First-principles data

According to DFT (PBEsol), tetragonal CdSr<sub>2</sub>Ge<sub>2</sub>OS<sub>6</sub> in P-42<sub>1</sub>m has a low-frequency dielectric constant of 9.5.

At the DFT (r2SCAN) level, As replacing Nb (AsNb) in A15 Nb<sub>3</sub>Te (4.17% As) shows a density of electronic states g(E) within roughly 0.4 eV on either side of the Fermi level of 0.521 states/eV per atom.

At the r2SCAN+D3(BJ) level, Sn replacing Nb (SnNb) in triclinic Nb<sub>2</sub>O<sub>5</sub> in P-1 (1 in 8) (remark: doubtful: it includes the strain energy of another functional's geometry) shows a ΔE<sub>sub</sub> of 6.00 eV.

According to r2SCAN+rVV10+SOC, neutral Pt on the Rh site (PtRh) in cubic PtRhGe in F-43m (24-atom cell) has a density of electronic states g(E) within roughly 0.4 eV on either side of the Fermi level of 0.305 states/eV per atom.

According to rVV10, a sheet of TiS2 in P63mc (2 layers) (remark: doubtful: the smearing may have much effect on the result) has a conduction band minimum below the vacuum level of 5.90 eV.

According to DFT (r2SCAN), a phosphorus-on-tellurium substitution in AgCuAl2Te4 in No. 82 (1 in every 16 substituted) has a ΔE<sub>sub</sub> of 0.83 eV.

At the DFT (PBEsol) level, a (010)-oriented orthorhombic Mo<sub>2</sub>WTa surface in Immm (6.7 Å film) shows a density of electronic states g(E) within roughly 0.2 eV on either side of the Fermi level of 1.018 states/eV per atom.

According to DFT (PBEsol), a (010)-oriented orthorhombic Co<sub>2</sub>Fe<sub>5</sub>Mn surface in Cmm2 (7.9 Å film) (remark: doubtful) has a ⟨d<sub>NN</sub>⟩ of 2.372 angstrom, a film thickness t from the outermost nuclear positions of 5.994 angstrom and a minimum atomic pair distance r<sub>min</sub> of 2.263 angstrom.

According to PET-MAD-S 1.6 (machine-learned potential), a (11-20)-oriented rhombohedral BeRb<sub>4</sub>P<sub>2</sub> surface in R-3m (14.4 Å film) has a surface formation energy of 0.33 J m⁻².

According to DFT (r2SCAN), a (11-20)-oriented rhombohedral In<sub>5</sub>NP<sub>4</sub> surface in R3m (6.1 Å film) has a surface formation energy of 0.70 J m⁻².

According to HSE06+D3, a 2D sheet of hexagonal SbSeCl in P6<sub>3</sub>mc (1 layer) has a calculated energy band gap of 1.92 eV.

According to DFT (r2SCAN), monoclinic Rh<sub>4</sub>Nb<sub>4</sub>AsP<sub>3</sub> in Pm has a calculated energy band gap of 0.00 eV.

At the r2SCAN+D3(BJ)-ATM level, a 2D sheet of orthorhombic In<sub>2</sub>S<sub>3</sub> in Cmc2<sub>1</sub> (2 layers) shows an ionization potential of 6.93 eV.

At the DFT (PBEsol) level, Pb substituting for Ga (site 1 of 3) in Y2RhNi3Ga4 in C222 (1 in 12) shows a density of electronic states g(E) within roughly 0.4 eV on either side of the Fermi level of 0.591 states/eV per atom.

According to TM, Ta4N3 in Fmmm has a density of electronic states g(E) within roughly 0.4 eV on either side of the Fermi level of 0.332 states/eV per atom.

According to DFT (PBEsol), As replacing N (AsN) (next to 3 Al and 3 Y) in monoclinic Al<sub>2</sub>Sc<sub>2</sub>Y<sub>3</sub>N<sub>7</sub> in C2/m (1 in 21) has a ΔE<sub>sub</sub> of 2.97 eV.